First-principles data

ordered NaCl$_{0.8}$Br$_{0.2}$(010) [C2/m], film thickness 4.0 Å
functional: GGA-PBEsol
calculated smallest direct gap: 4.348 eV

ordered Mo$_{0.25}$W$_{0.75}$Pt$_2$ [Immm]
functional: r²SCAN
density: 19.85 g/cm³
mean distance to the nearest neighbour: 2.609 Å
lattice constant a: 4.462 Å
lattice constant b: 7.730 Å
lattice constant c: 10.71 Å
mean distance from Mo to its 14 nearest neighbours: 2.871 Å

Th$_4$CuAg$_3$As$_4$O$_4$ [I-42m]
functional: r²SCAN
volume: 18 Å³/atom

HfMoGe [Pnma], (100) surface, 7.0 Å film
functional: HSE
calculated band gap: 0.0 eV